First-principles data

- α-quartz SiO2, Os incorporated on the Si sublattice (OsSi), total magnetization (μB): 2 for q = -2, 3 for q = -3: HSE06 (remark: an unsure charge correction) (−2/−3) CTL above the VBM 7.24 eV, (−2/−3) CTL below the CBM 0.58 eV
- pristine Ru(0001), surface Ru atom (bonded to 9 Ru, and to C and Ga of the adsorbate; 0.1 Å above the adsorbate-free surface's top heavy atom; one of 3 alike) beside intact adsorbed GaMe3, adsorption density 0.99 nm⁻²: r²SCAN+rVV10 (remark: at best metastable, as a reacted form is lower) shortest Ru–Ru bond 2.61 Å, Ru-Ru bond length (max) 2.83 Å, Ru(surface)-C(adsorbate) bond distance 2.56 Å, Ru(surface)-Ga(adsorbate) bond distance 2.58 Å
- Si–Si bond scission by OH⁻ in water for the silicon model cluster SiH2F–SiH3, 1 M etchant, 3 more waters treated explicitly, associative channel: ωB97M-V/C-PCM//B3LYP-D4 (remark: this method missed its lab check; rough, as its top isn't a saddle) activation free energy at 25 °C (largest rise from the reactants or any earlier minimum) 38.5 kJ/mol, base-10 logarithm of the per-bond Eyring rate in s⁻¹ at 25 °C and an etchant concentration of 1 mol L⁻¹ 6.0
- bixbyite In2O3 (space group No. 206), pair made of the In vacancy and Ga incorporated on the In sublattice (VIn–GaIn), charge 0, spin 1/2, on the In site with 6 O at a mean 2.19 Å and the In site with 6 O at a mean 2.19 Å, about C1 symmetry, nucleus: In with 6 O at 2.09 to 2.49 Å, 2.49 Å from the atom with the most spin: PBEsol on HSE06 geometries indium-115 quadrupole coupling constant eQV_zz/h 258 MHz, Voronoi spin population of the atom -0.001 electrons